Simulation summary

magnesium silver antimonide (110) surface in F-43m, No. 216, 4.6 Å thick film by PBE+D3(BJ) (remark: doubtful: it includes the strain energy of another functional's geometry) -> surface energy 0.94 J m⁻²